Simulation summary

[DFT (LDA)] Cr2Co (I4/mmm), neutral Cr-on-Co antisite defect, cobalt-rich, 27 atoms/cell (remark: doubtful: it includes the strain energy of another functional's geometry): formation energy = 0.91 eV
[DFT-r2SCAN] α-B2O3 (P3121), neutral F interstitial, 45-atom cell: largest shift of a host atom = 0.724 Å
[DFT-PBEsol] SrMgGa4, (10-10)-oriented film, around 12 Å in thickness, indices relative to the ordered structure's axes, outermost Ga exchanged for In (remark: doubtful): density of states within about 0.2 eV of the Fermi level = 0.435 states/eV per atom
[HISS] ScCo2Ga3 (Cmcm): volume = 14.3 Å³/atom
[AM05] Zn3GaO4 (I-42m), Pb-on-Ga substitution, on 1 of 4 sublattice sites (remark: doubtful: it includes the strain energy of another functional's geometry): substitution energy = 1.47 eV
[vdW-DF2] Ga7P3As4 (R3), Se substituting for As (site 2 of 2), 1 in 8 (remark: doubtful: it includes the strain energy of another functional's geometry): substitution energy = 0.22 eV
[r2SCAN+SOC] PdTeI (P42/mmc), S-on-Te substitution, on 1 of 8 sublattice sites (remark: doubtful): density of states within about 0.4 eV of the Fermi level = 0.409 states/eV per atom
[HSE06+D3(BJ)] PtBr2I2 (P-1), Rh substituting for Pt, 1 in 6: calculated widest gap near the Fermi level = 1.289 eV, calculated gap between filled and empty levels = 0.000 eV
[DFT-HSE06] ordered InP0.5As0.5 (Pmn21): calculated band gap = 0.70 eV
[DFT (LDA)] SrMg2As2 (P-3m1) (remark: doubtful: it includes the strain energy of another functional's geometry): formation energy = -0.99 eV/atom
[N12] Sr5Zn6 (C2/m), Mg-on-Zn substitution (site 3 of 3), on 1 of 18 sublattice sites (remark: doubtful: it includes the strain energy of another functional's geometry): substitution energy = 0.39 eV
[optPBE-vdW] α-tellurium dioxide, H-on-O substitution, on 1 of 16 sublattice sites (remark: doubtful: it includes the strain energy of another functional's geometry): substitution energy = 3.48 eV
[DFT-PBEsol] TaGe (P213), Sn-on-Ge substitution, on 1 of 16 sublattice sites: density of states within about 0.4 eV of the Fermi level = 0.382 states/eV per atom
[Hartree-Fock] Rb2FeSe2O6 (R-3m) (remark: doubtful): calculated widest gap near the Fermi level = 13.06 eV
[DFT-r2SCAN] Cd3MgZn2Se5Te (Cm): electron effective mass = 0.12 m_e
[DFT (LDA)] CaH2PbO2Br2 (Cm), F-on-O substitution (3-fold site), on 1 of 8 sublattice sites (remark: doubtful: it includes the strain energy of another functional's geometry): substitution energy = 1.76 eV